AgCuV2O6 in C2/c
functional: r²SCAN
calculated band-gap energy: 1.1 eV

Fe3CrSn2(PO4)6 in R3
functional: HSE
calculated band-gap energy: 1.7 eV

Sr2PdBr in P21/m
functional: HSE
calculated band-gap energy: 0.0 eV

EuInGe2O7 in C2
functional: HSE
calculated band-gap energy: 3.5 eV

Rb2ZrTe3O12 in R-3m
functional: HSE
calculated band-gap energy: 3.5 eV

Rb2KMg3H9 in R-3m
functional: r²SCAN
calculated band-gap energy: 3.5 eV

BaPt2Al9 in I41/amd
functional: r²SCAN
calculated band-gap energy: 0.0 eV

CaAg5Al7 in Imm2
functional: r²SCAN
calculated band-gap energy: 0.0 eV